Simulation summary

formula  space group  system  theory  energy of formation [eV per atom]
Li2RuO3  C2/m  C2 order with 50% unlike pairs  GGA-PBEsol  -1.62